First-principles data

SevenNet-0 (machine-learned potential) run on Ti2ZrCN2 (I4/mmm), -4.5% biaxial strain parallel to (110) finished: energy relative to the unstrained cell = 102.9 meV/atom, mean in-plane stress, positive in tension = -37.02 GPa
PET-OMat-S (machine-learned potential) run on ordered Hf1.5Zr0.5CN (C2/m), -1.2% biaxial strain parallel to (001) finished: energy relative to the unstrained cell = 5.963 meV/atom, mean in-plane stress, positive in tension = -6.590 GPa
MACE-MPA-0 (machine-learned potential) run on FeNiB (Fmmm), -1.5% biaxial strain parallel to (100) finished: energy relative to the unstrained cell = 6.049 meV/atom, mean in-plane stress, positive in tension = -7.418 GPa
PET-OMAD-S (machine-learned potential) run on anti-CdI2-type Ti2O, -1.5% biaxial strain parallel to (0001) finished: energy relative to the unstrained cell = 5.252 meV/atom, mean in-plane stress, positive in tension = -4.781 GPa
PBE run on HfGeSi2O8 (I-4m2), +1.6% biaxial strain parallel to (001) finished: energy relative to the unstrained cell = 4.593 meV/atom, mean in-plane stress, positive in tension = 4.199 GPa
PET-OMat-S (machine-learned potential) run on Ga3AlAs4 (P-4m2), -1% biaxial strain in the (001) plane finished: energy relative to the unstrained cell = 1.562 meV/atom, mean in-plane stress, positive in tension = -1.066 GPa
rigid-ion Morse (force field) run on MgSiO3 (R3c), +3% uniaxial strain along [0001] finished: energy relative to the unstrained cell = 6.625 meV/atom, uniaxial stress, positive in tension = 7.520 GPa
PBE run on wurtzite BeTe (P6_3mc), -1.5% biaxial strain parallel to (0001) finished: energy relative to the unstrained cell = 5.120 meV/atom, mean in-plane stress, positive in tension = -2.249 GPa
SevenNet-0+D3(BJ) (machine-learned potential) run on ordered In0.125Ga0.875Se0.875S0.125 (P3m1), +2% uniaxial deformation along [11-20], cell otherwise fixed finished: energy relative to the unstrained cell = 2.435 meV/atom, uniaxial stress, positive in tension = 1.515 GPa
PET-OMAD-S (machine-learned potential) run on MgHgZnTe3 (Imm2), under uniaxial strain of +2% in the [010] direction finished: energy relative to the unstrained cell = 1.624 meV/atom, uniaxial stress, positive in tension = 0.838 GPa
PET-OMat-S+D3(BJ) (machine-learned potential) run on Mo4Se5Te3 (P3m1), +1.2% biaxial strain in the (0001) plane finished: energy relative to the unstrained cell = 3.805 meV/atom, mean in-plane stress, positive in tension = 2.304 GPa
PBEsol run on ordered MgS0.25Se0.75 (Pm), under uniaxial strain of -1.2% in the [001] direction finished: energy relative to the unstrained cell = 0.493 meV/atom, uniaxial stress, positive in tension = -0.506 GPa
PBEsol run on zincblende InSb, -1% biaxial strain parallel to (111) finished: energy relative to the unstrained cell = 2.272 meV/atom, mean in-plane stress, positive in tension = -0.925 GPa
PBE run on LiBiO3 (R-3c), -1% biaxial strain parallel to (0001) finished: energy relative to the unstrained cell = 1.732 meV/atom, mean in-plane stress, positive in tension = -2.064 GPa
PBE+D3(BJ) run on ordered Mg0.5Cd0.5Te (P-4m2), under uniaxial strain of +2.4% in the [001] direction finished: energy relative to the unstrained cell = 1.370 meV/atom, uniaxial stress, positive in tension = 0.514 GPa
revPBE+D3(BJ) run on monoclinic Na2CO3, +2.4% biaxial strain parallel to (100) finished: energy relative to the unstrained cell = 4.247 meV/atom, mean in-plane stress, positive in tension = 2.392 GPa
MACE-MPA-0 (machine-learned potential) run on ordered GaP0.5As0.5 (Pmn2_1), +2% biaxial strain parallel to (001) finished: energy relative to the unstrained cell = 5.932 meV/atom, mean in-plane stress, positive in tension = 2.054 GPa
PET-OMat-S (machine-learned potential) run on TiNiAl4 (Amm2), applied [100]–[001] shear of +3% finished: energy relative to the unstrained cell = 3.670 meV/atom, shear stress = 2.642 GPa
PET-OMAD-S (machine-learned potential) run on SiO2 (C2), +2% (001) biaxial strain, out-of-plane dimension fixed finished: energy relative to the unstrained cell = 5.800 meV/atom, mean in-plane stress, positive in tension = 2.696 GPa
PBE run on ordered ZnS0.5Te0.5 (P-4m2), -1% biaxial strain parallel to (001) finished: energy relative to the unstrained cell = 1.195 meV/atom, mean in-plane stress, positive in tension = -0.758 GPa
PBEsol run on Ni5Al3 (Cmmm), -3% biaxial strain parallel to (001) (remark: doubtful) finished: energy relative to the unstrained cell = 20.92 meV/atom
PET-MAD-S 1.6 (machine-learned potential) run on Y2PCl3 (P4/mmm), -3% biaxial strain in the (100) plane finished: energy relative to the unstrained cell = 27.96 meV/atom, mean in-plane stress, positive in tension = -5.938 GPa
PBEsol+D3(BJ) run on MgSeO4 (Cmcm), +1.5% biaxial strain parallel to (001) finished: energy relative to the unstrained cell = 2.756 meV/atom, mean in-plane stress, positive in tension = 2.430 GPa
SevenNet-0 (machine-learned potential) run on WReO6 (P4/mmm), -3.6% (001) biaxial strain, out-of-plane dimension fixed finished: energy relative to the unstrained cell = 84.31 meV/atom, mean in-plane stress, positive in tension = -29.77 GPa